Calculated properties

ZrO2 with a crystalline Hf3TiN4 overlayer, with 7 interfacial O atoms per nm² by DFT (r2SCAN) (remark: a learned potential made the glass) -> work function of the parted electrode 5.497 eV
ZrO2 with a crystalline MoZr overlayer, with 4.5 interfacial O atoms per nm² by DFT (r2SCAN) (remark: a learned potential made the glass) -> work function of the parted electrode 4.076 eV, unrelaxed work of separation 3.834 J/m²
HfO2 with a crystalline ScTaN2 overlayer by DFT (r2SCAN) (remark: a learned potential made the glass) -> work function of the parted electrode 2.356 eV, unrelaxed work of separation 2.366 J/m²
Al2O3 with a crystalline NbRu overlayer by DFT (r2SCAN) (remark: a learned potential made the glass) -> work function of the parted electrode 4.090 eV, unrelaxed work of separation 3.149 J/m²
Re3W on amorphous ZrO2 by DFT (r2SCAN) (remark: a learned potential made the glass) -> work function of the parted electrode 4.509 eV, unrelaxed work of separation 3.072 J/m²
HfSiO4 with a crystalline Mo overlayer, with 2 interfacial O atoms per nm² by DFT (r2SCAN) (remark: a learned potential made the glass) -> work function of the parted electrode 4.756 eV, unrelaxed work of separation 1.104 J/m²
HfO2 with a largely disordered LuRe overlayer, with 4.5 interfacial O atoms per nm² by DFT (r2SCAN) (remark: a learned potential made the glass) -> work function of the parted electrode 3.352 eV
ZrO2 with a Be3Pt overlayer by DFT (r2SCAN) (remark: a learned potential made the glass) -> work function of the parted electrode 4.042 eV, unrelaxed work of separation 3.410 J/m²
Al2O3 with a largely disordered CrHf overlayer, with 4.5 interfacial O atoms per nm² by DFT (r2SCAN) (remark: a learned potential made the glass) -> work function of the parted electrode 3.965 eV
crystalline Ti3ScC4 on amorphous HfO2 by DFT (r2SCAN) (remark: a learned potential made the glass) -> work function of the parted electrode 4.440 eV, unrelaxed work of separation 3.862 J/m²
HfO2 with an Al3Co overlayer by DFT (r2SCAN) (remark: a learned potential made the glass) -> work function of the parted electrode 4.094 eV, unrelaxed work of separation 1.867 J/m²
Al2O3 with a largely disordered NiPb overlayer, with 7 interfacial O atoms per nm² by DFT (r2SCAN) (remark: a learned potential made the glass) -> work function of the parted electrode 4.229 eV
Al2O3 with a Pt3Cu overlayer by DFT (r2SCAN) (remark: a learned potential made the glass) -> work function of the parted electrode 5.000 eV, unrelaxed work of separation 1.357 J/m²
ZrO2 with a crystalline Mo3Ru overlayer, with 4.5 interfacial O atoms per nm² by DFT (r2SCAN) (remark: a learned potential made the glass) -> work function of the parted electrode 5.208 eV, unrelaxed work of separation 3.531 J/m²
Al2O3 with an Ir3Re overlayer by DFT (r2SCAN) (remark: a learned potential made the glass) -> work function of the parted electrode 5.064 eV, unrelaxed work of separation 1.428 J/m²
crystalline IrTa on amorphous HfO2 with 4.5 O/nm² between them by DFT (r2SCAN) (remark: a learned potential made the glass) -> work function of the parted electrode 5.426 eV, unrelaxed work of separation 4.016 J/m²
Al2O3 with a largely disordered NbTl overlayer, with 2 interfacial O atoms per nm² by DFT (r2SCAN) (remark: a learned potential made the glass) -> work function of the parted electrode 4.230 eV, unrelaxed work of separation 1.739 J/m²
ZrO2 with a crystalline Os overlayer, with 4.5 interfacial O atoms per nm² by DFT (r2SCAN) (remark: a learned potential made the glass) -> work function of the parted electrode 5.940 eV, unrelaxed work of separation 1.855 J/m²
HfO2 with a HfMo overlayer by DFT (r2SCAN) (remark: a learned potential made the glass) -> work function of the parted electrode 3.584 eV, unrelaxed work of separation 3.697 J/m²
Al2O3 with an Al3La overlayer by DFT (r2SCAN) (remark: a learned potential made the glass) -> work function of the parted electrode 2.825 eV, unrelaxed work of separation 1.852 J/m²
HfSiO4 with a Pd3W overlayer by DFT (r2SCAN) (remark: a learned potential made the glass) -> work function of the parted electrode 4.540 eV, unrelaxed work of separation 0.602 J/m²
Al2O3 with a crystalline Sc overlayer, with 7 interfacial O atoms per nm² by DFT (r2SCAN) (remark: a learned potential made the glass) -> work function of the parted electrode 3.220 eV, unrelaxed work of separation 2.772 J/m²
ZrO2 with an Al3Cd overlayer by DFT (r2SCAN) (remark: a learned potential made the glass) -> work function of the parted electrode 4.133 eV, unrelaxed work of separation 1.882 J/m²
ZrO2 with a crystalline Rh3Ti overlayer, with 4.5 interfacial O atoms per nm² by DFT (r2SCAN) (remark: a learned potential made the glass) -> work function of the parted electrode 5.010 eV, unrelaxed work of separation 3.133 J/m²